Computed values

At the RPBE//rev-vdW-DF2 level, the dissociation of adsorbed HI into adsorbed H and I on Mo(321) (remark: the saddle is mainly another motion than the bond's breaking) shows an activation barrier relative to the adsorbed reactant of 0.09 eV and a saddle-point energy with respect to the gaseous reactant of -0.33 eV. According to B2GP-PLYP-D3(BJ)//ωB97X-D3(BJ), the gas-phase electron-impact dissociative ionization e + CHF2CF2 → C2F4⁺ + H + 2e (parent molecule: 1,1,2,2-tetrafluoroethyl radical) (remark: not checked against measurements) has an E_th (thermochemical, 0 K) of 12.00 eV. At the r2SCAN+rVV10 level, Co_6/WC(0001)-W (clean surface, W-terminated) (most stable 3D or vertical isomer) shows a shortest Co-Co internuclear distance in the cluster of 2.27 Å, a shortest distance to a surface W atom of 2.43 Å, a sum of the Bader charges of the cluster atoms of -1.06 e, a m_s of the cluster (Hirshfeld, net) of 10.2 μB and an adhesion energy relative to the free cluster frozen in its supported geometry (positive = bound) of 14.35 eV. At the scalar-relativistic MP2 level, a single gas-phase pair of neutral K and Mn atoms (lowest state identified, atoms colliding head-on, vs. initial relative kinetic energy) (remark: not checked against measurements; less sure, as one determinant describes the pair poorly) shows a minimum internuclear distance at a collision energy of 3 eV of 2.145 Å. According to CCSD(T)//ωB97X-D3(BJ), gaseous GaMe3(OH2) (name: aquatrimethylgallium) (remark: not checked against measurements; the ion is at best metastable) has a negative-ion vertical detachment energy (ion made up of loosely held fragments) of 1.11 eV. According to optB86b-vdW on r2SCAN geometries, vacancy-assisted Li migration in Al3Sc (Pm-3m) (on the Al sublattice, in a pair with one Al vacancy) (remark: not checked against measurements) has a solute–vacancy binding energy (positive = attractive) of -0.11 eV. At the r2SCAN+rVV10//rev-vdW-DF2 level, an adlayer of atomic H on Si-terminated Mo5Si3(110) (1.01 nm² cell) (remark: not checked against measurements) shows an average formation energy per adsorbed species at 13.9 per square nanometre, relative to H2 in the gas phase of -0.23 eV, an average formation energy per adsorbed species at 15.9 per square nanometre, relative to H2 in the gas phase of -0.19 eV, an average formation energy per adsorbed species at 19.9 per square nanometre, relative to H2 in the gas phase of -0.12 eV and an average formation energy per adsorbed species at 23.9 per square nanometre, relative to H2 in the gas phase of -0.04 eV. According to RPBE//rev-vdW-DF2, the reaction Ru(chd)(CO)3* → Ru(chd)(CO)2* + CO* on Ru/Si-terminated CsCl-type RuSi(110) (chd: 1,3-cyclohexadiene) (remark: this method puts whole depositions too far uphill) has an energy change of the surface reaction, each species adsorbed on its own of -1.33 eV. According to r2SCAN with half a core hole, an O atom (neighbours In at 2.15 Å (which has 5 O), In at 2.16 Å (5 O), In at 2.30 Å (6 O), In at 2.33 Å (6 O); 1.95 Å from the defect) at an O vacancy (charge +2; the missing O was bonded to 4 In; nearest metals In at 2.0 Å, In at 2.2 Å, In at 2.3 Å, In at 3.0 Å and Ga at 3.2 Å) in amorphous In-Ga-O with In:Ga = 3:1 (remark: such values missed their lab check; a learned potential made the glass) has an O K-edge onset energy relative to that of the same atom in the defect-free cell of -0.23 eV and a defect-induced shift of the same atom's O K-edge absorption centroid of -0.32 eV. At the transition-state theory on r2SCAN+rVV10 level, the reaction Ru(tmm)(CO)3 → C7H5O3Ru* + H* (by C-H scission; Ru(tmm)(CO)3 = tricarbonyl(trimethylenemethane)ruthenium) at a full inhibitor layer of 3-hexyne (bound by hexyne → C6H9* + ½ H2; 3.4 per nm²) on Co (0001), bare (supercell area 1.47 nm², p_gas = 10 Pa) (remark: not checked against measurements; assumes that the H is carried off; from a constrained structure, not a true saddle; the top may be a constrained point on the way into the layer; with estimated vibrations) shows a log10 of the net rate per site in s⁻¹ at 150 °C, for this reaction in the absence of competing ones of -24.4, a log10 of the net rate per site in s⁻¹ at 250 °C, for this reaction in the absence of competing ones of -20.2 and a log10 of the net rate per site in s⁻¹ at 350 °C, for this reaction in the absence of competing ones of -17.3. According to DFT-LDA, a 4-layer stack of WSi2N4 in AbBcBbA BcCaCcB AbBcBbA BcCaCcB stacking (sites lettered from the bottom, anions in capitals) (remark: not checked against measurements) has a van der Waals gap between the facing atomic planes of layers 1 and 2 from the bottom of 2.999 Å, a van der Waals gap between the facing atomic planes of layers 2 and 3 from the bottom of 2.997 Å and a van der Waals gap between the facing atomic planes of layers 3 and 4 from the bottom of 2.999 Å. At the rev-vdW-DF2 level, Bi_ad on free-standing ML 2H-MoTe2 (remark: such values missed their lab check) shows a donor level (+/0) above E_v of 0.21 eV, a donor level (+/0) below E_c of 0.89 eV, a (+1/0) charge transition level relative to the vacuum level of -4.87 eV, an acceptor level (0/-) above E_v of 0.99 eV, an acceptor level (0/-) below E_c of 0.12 eV and a (0/-1) charge transition level relative to the vacuum level of -4.09 eV.